Calculated properties

We ran vdW-DF3-opt2 on BaCaZn(100) [I4mm] (13.5 Å film) (remark: doubtful: it includes the strain energy of another functional's geometry) and found that its surface energy γ is 0.64 J/m².

When ScGaN2(10-10) [R-3m] (3.6 Å film) is calculated with r2SCAN, the computed VBM–CBM gap is 1.12 eV.

We ran HLE17 on a neutral Cu vacancy in CoNi2CuAl4 [P4mm] (32-atom cell) (remark: doubtful) and found that its total magnetization of the cell is 2.612 μB.

When Sc2TeS [R3m] is calculated with mBEEF (remark: doubtful: the average over energy may be far from the value at the Fermi level itself, and can even change the other way), the DOS within ~0.4 eV of E_F is 0.390 states/eV per atom.

When a (11-20) slab of BaAuGe (about 9 Å thick (on the ordered crystal's own axes), with Sr for the outermost Ba) is calculated with HSE06, the DOS within ~0.2 eV of E_F is 0.768 states/eV per atom.

We ran r2SCAN on a fluorine-on-nitrogen substitution in w-BN (1 in 36) and found that its computed largest energy gap near the Fermi level is 3.240 eV and its computed gap between the highest occupied and lowest unoccupied levels is 1.740 eV. Experiment gives undoped BN (h-BN, P63/mmc) a band gap of 6.1 eV.

We ran r2SCAN on Ba2CaIn2Sb4(010) [C2/m] (10.2 Å film) (remark: doubtful) and found that its DOS within ~0.2 eV of E_F is 0.368 states/eV per atom.

We ran r2SCAN on LaTlSeTe(11-20) [R3m] (8.9 Å film) and found that its IP is 4.65 eV.

When Zr6CuAs2 [P-62m] is calculated with optPBE-vdW (remark: doubtful: it includes the strain energy of another functional's geometry), the formation enthalpy is -0.64 eV/atom.

When Ir substituting for Cu in delafossite CuAlO2 [R-3m] (1 in 16) is calculated with PBEsol (remark: doubtful: the moment doesn't fit the electron count, so bands are partly filled on this k-mesh), the total magnetization of the cell is 1 μB and the highest spin moment of any atom is 0.519 μB.

We ran PBEsol on Nb3AgHg [Fmm2] and found that its cell volume per atom is 17.8 Å3/atom.

We ran r2SCAN on YbCuBi(10-10) [P6_3mc] (15.9 Å film) and found that its surface energy γ is 1.00 J/m².

We ran r2SCAN on neutral antisite copper on the indium sublattice (10-fold site) in CuIn2 [I4_1/acd] (24-atom cell, In-rich) and found that its E_f is 1.11 eV.

When CsCl-type CsH(110) [Pm-3m] (13.1 Å film) is calculated with r2SCAN+D3(BJ) (remark: doubtful: it includes the strain energy of another functional's geometry), the surface energy γ is 0.26 J/m².

When Mg3IrAu2(110) [P4/mmm] (6.6 Å film) is calculated with optB86b-vdW, the vacuum work function is 4.33 eV.

When Ag6P2TeS7 [Pm] is calculated with r2SCAN (remark: doubtful), the m_h* (harmonic average over directions) is 0.868 mₑ.

We ran B3PW91 on a barium-on-calcium substitution in K2NiF4-type Ca2SiO4 (1 in 10) and found that its computed largest energy gap near the Fermi level is 6.226 eV and its computed gap between the highest occupied and lowest unoccupied levels is 6.226 eV.

When Sr2Hg3Al [P-6m2] is calculated with r2SCAN, the crystallographic density D_x is 7.941 g/cc, the ⟨d_NN⟩ is 3.053 Å, the length of lattice vector a is 4.922 Å, the c lattice constant is 8.015 Å and the average bond length from Hg to its 3 closest atoms is 2.841 Å.

When Ta2W4Mo [Cm] is calculated with vdW-DF-C09, the DOS within ~0.2 eV of E_F is 0.410 states/eV per atom.

When Y2RuCo(110) [Fm-3m] (11.8 Å film) is calculated with HSE12s, the total magnetic moment per atom is 0.42 Bohr magnetons per atom.

We ran PBEsol+D3 on BaSrSO [I-4m2] and found that its cell volume per atom is 24.2 Å3/atom.

When a neutral tellurium vacancy (5-fold site) in Pd2SnTe3Se3 [Cm] (27-atom cell, from the pure elements) is calculated with MS-B86bl (remark: doubtful: it includes the strain energy of another functional's geometry), the E_f is 0.32 eV.

When a neutral Ir-on-Ga antisite (site 1 of 2) in FeIr4ZnGa2 [P4/mmm] (32-atom cell) is calculated with r2SCAN, the mean outward NN displacement Δr around the defect is 0.049 Å and the largest atomic shift in the host crystal is 0.107 Å.

When a bismuth-on-sulfur substitution (next to 1 Mo and 2 Ti) in TiMo3S2Se6 [Cm] (1 in 4) is calculated with HSE06+D3(BJ), the DOS within ~0.4 eV of E_F is 0.211 states/eV per atom.